Simulation summary

[PBEsol+SOC] tetragonal CuAgAsO4 [I-4] (remark: doubtful: the moment doesn't fit the electron count, so bands are partly filled on this k-mesh): maximum local spin moment = 0.526 μ_B, magnitude of the largest atomic orbital magnetic moment = 0.110 μ_B
[MACE-MPA-0 (machine-learned potential)] tetragonal VWO4 [P-421m] (remark: doubtful: it relaxed to a cell whose proportions differ from the given one's by over 8%): lowest zone-center optical phonon frequency (negative if imaginary) = 129.5 cm^-1
[hybrid DFT (HSE06)] cubic Ta2Zr [Fd-3m], neutral tantalum-on-zirconium antisite defect (TaZr), 24-atom simulation cell: density of states N(E) averaged over approximately EF ± 0.4 eV = 1.611 states/eV per atom
[WC] hexagonal Cu3Zr (0001) [P63/mmc], slab thickness = 8.4 Å: density of states N(E) averaged over approximately EF ± 0.2 eV = 0.770 states/eV per atom